| Formula | System | Method | Remark | Forward intrinsic coercive field (maximum-slope estimate from the switching path) [MV/cm] | Theoretical intrinsic coercivity from the steepest slope of the polarization-reversal path, backward [MV/cm] |
|---|---|---|---|---|---|
| Mg/Zr co-substituted wurtzite AlN with cation-site fractions of 8.33% Mg and 8.33% Zr | (0001) thin film, in-plane biaxial strain +1%, one Al40Mg4Zr4N48 quasirandom supercell, homogeneous ferroelectric switching along the path through the planar h-BN-like configuration | r2SCAN+rVV10 | this method missed its lab check; real films switch at far lower fields | 25.1 | 24.5 |
| Ba-doped polar orthorhombic Hf0.5Zr0.5O2 (Pca2₁) with Ba on 3.12% of cation sites and charge-compensating vacancies on 1.56% of O sites | Zr16Hf15BaO63 SQS (one configuration), (111) film strained biaxially by -1%, collective polarization reversal with role reversal of polar and spacer layers | DFT (LDA) | the same calculation in r2SCAN+rVV10 missed its lab check; real films switch at far lower fields | 11.2 | 7.3 |
| polar Pca2₁ ZrO2 with cation-site fractions of 6.25% Ba and 12.5% Ta | zero stress, single Zr26Ta4Ba2O64 SQS cell, homogeneous polarization switching with polar and spacer layers interchanged | DFT (PBEsol) | the same calculation in r2SCAN+rVV10 missed its lab check; real films switch at far lower fields | 9.7 | 8.8 |
| polar orthorhombic (Pca21) Hf0.5Zr0.5O2 with Ca on 3.12% of the cation sites and W on 3.12% of the cation sites | stress-free, one quasi-random Hf15Zr15CaWO64 cell, uniform polarization reversal with oxygen crossing the cation planes, through Pbcm | DFT (LDA) | the same calculation in r2SCAN+rVV10 missed its lab check; real films switch at far lower fields | 17.4 | 19.0 |
| Be/Sn co-substituted wurtzite AlN with cation-site fractions of 16.7% Be and 16.7% Sn | stress-free, single Al32Be8Sn8N48 special quasirandom structure, collective polarization reversal through the hexagonal-BN-like intermediate | r2SCAN+rVV10 | this method missed its lab check; real films switch at far lower fields | 28.6 | 27.8 |
| Sc-doped polar orthorhombic HfO2 (Pca2₁) with Sc on 12.5% of cation sites and charge-compensating vacancies on 3.12% of O sites | (111) film, 0% biaxial strain, Hf28Sc4O62 SQS cell, homogeneous polarization switching via Pbcm with O crossing the cation planes | r2SCAN+rVV10 | this method missed its lab check; real films switch at far lower fields | 15.6 | 15.8 |
| Mg-doped polar orthorhombic ZrO2 (Pca2₁) with Mg on 6.25% of cation sites and charge-compensating vacancies on 3.12% of O sites | (111) film, 0% biaxial strain, Zr30Mg2O62 SQS cell, homogeneous polarization switching via Pbcm with O crossing the cation planes | r2SCAN+rVV10 | this method missed its lab check; real films switch at far lower fields | 17.5 | 15.0 |
| Pca2₁ ZrO2 with 3.12% Sc on cation sites and 1.56% H on anion sites | zero stress, single Zr31ScO63H SQS cell, homogeneous polarization switching with polar and spacer layers interchanged | DFT (r2SCAN) | the same calculation in r2SCAN+rVV10 missed its lab check; another path to the same state is lower; real films switch at far lower fields | 14.6 | 13.0 |
| polar orthorhombic (Pca21) HfO2 with Y on 6.25% of the cation sites and compensating vacancies on 1.56% of the O sites | (111) film at +1% biaxial strain, one quasi-random Hf30Y2O63 cell, uniform polarization reversal through the tetragonal structure | r2SCAN+rVV10 | this method missed its lab check; the tetragonal structure is distorted; real films switch at far lower fields | 14.4 | 12.4 |
| wurtzite AlN doped with Mg on 6.25% of cation sites and charge-compensated by vacancies on 2.08% of the N sites | stress-free, single Al45Mg3N47 special quasirandom structure, collective polarization reversal through the hexagonal-BN-like intermediate | DFT (PBEsol) | the same calculation in r2SCAN+rVV10 missed its lab check; real films switch at far lower fields | 23.0 | 22.7 |
| Zn/Ti co-substituted wurtzite AlN with cation-site fractions of 16.7% Zn and 16.7% Ti | (0001) thin film, in-plane biaxial strain 0%, one Al32Zn8Ti8N48 quasirandom supercell, homogeneous ferroelectric switching along the path through the planar h-BN-like configuration | DFT (PBEsol) | the same calculation in r2SCAN+rVV10 missed its lab check; real films switch at far lower fields | 25.8 | 25.1 |
| Ca/Hf co-substituted wurtzite AlN with cation-site fractions of 16.7% Ca and 16.7% Hf | (0001) thin film, in-plane biaxial strain +3%, one Al32Ca8Hf8N48 quasirandom supercell, homogeneous ferroelectric switching along the path through the planar h-BN-like configuration | DFT (PBEsol) | the same calculation in r2SCAN+rVV10 missed its lab check; real films switch at far lower fields | 13.8 | 13.7 |
| polar Pca2₁ ZrO2 with cation-site fractions of 3.12% Sr and 3.12% W | unstressed, one Zr30SrWO64 SQS, uniform polarization inversion, SA-type oxygen displacement across the cation planes, Pbcm structure on the path | DFT (LDA) | the same calculation in r2SCAN+rVV10 missed its lab check; real films switch at far lower fields | 14.8 | 16.3 |
| polar orthorhombic (Pca21) Hf0.5Zr0.5O2 with Sr on 3.12% of the cation sites and compensating vacancies on 1.56% of the O sites | (111) film at +3% biaxial strain, one quasi-random Zr16Hf15SrO63 cell, uniform polarization reversal with oxygen crossing the cation planes, through Pbcm | DFT (PBEsol) | the same calculation in r2SCAN+rVV10 missed its lab check; real films switch at far lower fields | 18.0 | 16.2 |
| Si-doped wurtzite Al0.75Sc0.25N with Si on 6.25% of cation sites and charge-compensating vacancies on 2.08% of cation sites | (0001) thin film, in-plane biaxial strain +2%, one Al32Sc12Si3N48 quasirandom supercell, homogeneous ferroelectric switching along the path through the planar h-BN-like configuration | DFT (LDA) | the same calculation in r2SCAN+rVV10 missed its lab check; real films switch at far lower fields | 15.2 | 15.4 |
| polar Pca2₁ ZrO2 with cation-site fractions of 12.5% Sc and 6.25% Mo | cell relaxed to zero stress, single Zr26Sc4Mo2O64 SQS, all units switched together via the tetragonal structure | r2SCAN+rVV10 | this method missed its lab check; real films switch at far lower fields | 7.0 | 7.5 |
| Tm-doped polar orthorhombic ZrO2 (Pca2₁) with Tm on 6.25% of cation sites and charge-compensating vacancies on 1.56% of O sites | unstressed, one Zr30Tm2O63 SQS, uniform polarization inversion, SA-type oxygen displacement across the cation planes, Pbcm structure on the path | DFT (r2SCAN) | the same calculation in r2SCAN+rVV10 missed its lab check; real films switch at far lower fields | 16.2 | 15.1 |
| wurtzite Al0.67Sc0.33N with Ca on 4.17% of the cation sites and Ti on 4.17% of the cation sites | stress-free, one quasi-random Al28Sc16Ti2Ca2N48 cell, uniform polarization reversal through the layered hexagonal structure | r2SCAN+rVV10 | this method missed its lab check; probably an upper bound; real films switch at far lower fields | 10.4 | 9.5 |
| noncentrosymmetric orthorhombic Pca2₁ polymorph of ZrO2 | (011) thin film, 0% biaxial misfit strain, collective polarization reversal passing through the tetragonal structure | DFT (LDA) | the same calculation in r2SCAN+rVV10 missed its lab check; real films switch at far lower fields | 11.0 | 11.0 |
| wurtzite ZnO with Li on 4.17% of the cation sites and Al on 4.17% of the cation sites | stress-free, one quasi-random Zn44Li2Al2O48 cell, uniform polarization reversal through the layered hexagonal structure | DFT (PBEsol) | the same calculation in r2SCAN+rVV10 missed its lab check; real films switch at far lower fields | 19.1 | 18.0 |
| Mg/Hf co-substituted wurtzite AlN with cation-site fractions of 8.33% Mg and 8.33% Hf | (0001) thin film, in-plane biaxial strain +3%, one Al40Mg4Hf4N48 quasirandom supercell, homogeneous ferroelectric switching along the path through the planar h-BN-like configuration | DFT (r2SCAN) | the same calculation in r2SCAN+rVV10 missed its lab check; real films switch at far lower fields | 16.6 | 16.4 |
| polar orthorhombic (Pca21) Hf0.75Zr0.25O2 with La on 6.25% of the cation sites and compensating vacancies on 1.56% of the O sites | stress-free, one quasi-random Hf23Zr7La2O63 cell, uniform polarization reversal through the tetragonal structure | DFT (r2SCAN) | the same calculation in r2SCAN+rVV10 missed its lab check; the tetragonal structure is distorted; real films switch at far lower fields | 17.6 | 8.2 |
| polar o-HfO2 with 12.5% of the cations replaced by Ti | (001) film, +2% biaxial strain, Hf28Ti4O64 SQS cell, homogeneous polarization switching via Pbcm with O crossing the cation planes | DFT (LDA) | the same calculation in r2SCAN+rVV10 missed its lab check; real films switch at far lower fields | 15.4 | 15.5 |
| Zn-doped polar orthorhombic Hf0.5Zr0.5O2 (Pca2₁) with Zn on 3.12% of cation sites and charge-compensating vacancies on 1.56% of O sites | Zr16Hf15ZnO63 SQS (one configuration), (111) film strained biaxially by -2%, collective polarization reversal with role reversal of polar and spacer layers | DFT (LDA) | the same calculation in r2SCAN+rVV10 missed its lab check; real films switch at far lower fields | 9.4 | 6.0 |
| polar orthorhombic (Pca21) ZrO2 with Ga on 3.12% of the cation sites and V on 3.12% of the cation sites | stress-free, one quasi-random Zr30GaVO64 cell, uniform polarization reversal through the tetragonal structure | DFT (r2SCAN) | the same calculation in r2SCAN+rVV10 missed its lab check; real films switch at far lower fields | 6.9 | 5.4 |
| wurtzite polymorph of AlN with P substituting for 8.33 of every 100 anions | zero stress, Al48P4N44 supercell, homogeneous polarization switching via the layered hexagonal phase | DFT (PBEsol) | the same calculation in r2SCAN+rVV10 missed its lab check; real films switch at far lower fields | 36.7 | 36.7 |
| wurtzite BeO with Zn on 25% of the cation sites | stress-free, one quasi-random Be36Zn12O48 cell, uniform polarization reversal through the layered hexagonal structure | DFT (PBEsol) | the same calculation in r2SCAN+rVV10 missed its lab check; real films switch at far lower fields | 39.3 | 38.1 |
| polar o-HfO2 with 6.25% of the cations replaced by Sn | Hf30Sn2O64 SQS (one configuration), (111) film strained biaxially by +2%, collective polarization reversal with role reversal of polar and spacer layers | r2SCAN+rVV10 | this method missed its lab check; real films switch at far lower fields | 10.9 | 10.9 |